reaction IrCp(CO)2* + O* → IrCp(CO)* + CO2* on Ir(111) precovered with 5.0 O per nm², supercell area of 1.61 nm²; rev-vdW-DF2; breaking Ir-C bond distance at the TS: 2.42 Å; C-O bond length in the transition state (forming bond): 1.84 Å; imaginary frequency of the transition state (magnitude, rigid slab): 366 1/cm; net QTAIM charge on the adsorbate in the transition state: -0.49 e; zero-point energy correction to the forward activation energy: -0.04 eV